Formula & Symmetry & System & Theory & Computed photodiode band gap [eV] \\
\hline
Zn$_{2}$Ge$_{3}$O$_{8}$ & C2/m, No. 12 & - & HSE06, with r2SCAN's spin-orbit correction & 4.16 \\
CaIn$_{2}$O$_{4}$ & Fd-3m, No. 227 & - & HSE06, with r2SCAN's spin-orbit correction & 3.56 \\
Ca$_{3}$SbN & P6$_{3}$/mmc, No. 194 & wavelength: 980, thickness: 1500, diameter: 30, bias: 3, gap: HSE06, bands: semilocal & HSE06, with r2SCAN's spin-orbit correction & 1.61 \\
ZnInAlTe$_{4}$ & P2/m, No. 10 & - & HSE06, with r2SCAN's spin-orbit correction & 0.97 \\
RhSbS & P2$_{1}$3, No. 198 & - & HSE06, with r2SCAN's spin-orbit correction & 1.46 \\
K$_{2}$Sn$_{2}$S$_{5}$ & C2/c, No. 15 & - & HSE06, with r2SCAN's spin-orbit correction & 2.40 \\
wurtzite BP & - & - & HSE06, without spin-orbit coupling & 1.68 \\
Na$_{2}$Ge$_{2}$S$_{5}$ & Cmcm, No. 63 & - & HSE06, with r2SCAN's spin-orbit correction & 3.69 \\